First-principles data

With DFT (PBEsol), we obtain for K2InAs [P63/mmc] a lowest optical phonon at the zone centre (negative if imaginary) of -45.17 cm⁻¹.
With PBE+D3, we obtain for trigonal Ga4TeSeS2 [P3m1] a lowest optical phonon at the zone centre (negative if imaginary) of 22.87 cm⁻¹.